GeBiSbTe4 (I-4m2); LDA; softest optical mode frequency at q = 0 (negative if unstable): -104.3 cm-1
Li6O2ClBr (P4/mmm), +2.4% axial strain in the [001] direction; MACE-MPA-0 (machine-learned potential); softest optical mode frequency at q = 0 (negative if unstable): 100.8 cm-1
Pb3Bi2 (P-3m1); PET-OMat-S (machine-learned potential) (remark: doubtful: it relaxed to a cell whose proportions differ from the given one's by over 8%); softest optical mode frequency at q = 0 (negative if unstable): 33.40 cm-1
CdMgTe2 (P-4m2), -1.2% axial strain in the [001] direction; PBEsol; softest optical mode frequency at q = 0 (negative if unstable): 41.96 cm-1
GeSi3O8 (Pmmm); PBE; softest optical mode frequency at q = 0 (negative if unstable): 190.2 cm-1
AgH4SbO4 (P2/m); MACE-MPA-0+D3(BJ) (machine-learned potential); softest optical mode frequency at q = 0 (negative if unstable): -162.7 cm-1
AuAgB4C4 (P2/m); PET-MAD-S 1.6 (machine-learned potential); softest optical mode frequency at q = 0 (negative if unstable): 26.99 cm-1
AlLiNa2H6 (Fm-3m), uniaxial strain ∥ [110]: +2%, transverse dimensions constant; PBEsol; softest optical mode frequency at q = 0 (negative if unstable): -299.8 cm-1; relative permittivity εr (electronic contribution, averaged over directions): 3.755; zero-frequency electronic refractive index (directional average): 1.938
PtSrSb (P-6m2), lattice fixed to that of BaPtSb; PBE; softest optical mode frequency at q = 0 (negative if unstable): 51.29 cm-1
Sr2PH (P3m1); PET-OMat-S (machine-learned potential); softest optical mode frequency at q = 0 (negative if unstable): 95.09 cm-1
ScInCu2O4 (P-3m1); PBEsol; softest optical mode frequency at q = 0 (negative if unstable): 44.54 cm-1
As3Sb (Pm); PBEsol; softest optical mode frequency at q = 0 (negative if unstable): 63.26 cm-1
Al4As3Sb (Cm); GFN1-xTB (tight binding); softest optical mode frequency at q = 0 (negative if unstable): -28.69 cm-1
W2SSeTe2 (P3m1), +1.5% biaxial strain in the (0001) plane; rev-vdW-DF2; softest optical mode frequency at q = 0 (negative if unstable): 23.08 cm-1
SnGeSi6 (P-42m); LDA; softest optical mode frequency at q = 0 (negative if unstable): 74.10 cm-1
AgIrMoTi (Pmm2); PBE; softest optical mode frequency at q = 0 (negative if unstable): 77.54 cm-1